Calculated properties

- Cu2ScTe4Y (space group No. 156): r2SCAN+rVV10 crystal density 6.00 g/cm^3, E_hull (compound itself excluded from the hull) 37 meV/atom, E_coh 4.30 eV atom⁻¹
- BaRhHf7O16 (space group R3): r2SCAN0 average volume per atom 12.4 Å³/atom
- La4ScTe5 (space group R-3m): r2SCAN compression modulus 59 GPa
- (104)-oriented Hg3Ti5 surface (space group No. 123): r2SCAN workfunction 4.37 eV
- TlAgTi4(PO4)6 (space group R-3): HSE06 theoretical band gap 3.97 eV
- BiCuPdS3 (space group No. 19): QSGW theoretical band gap 1.26 eV
- MnP-type chromium phosphide: PBEsol rigidity modulus 150 GPa, E 367 GPa
- (001)-oriented K3MnO3 surface (space group No. 14): r2SCAN+U surface formation energy 0.49 J m-2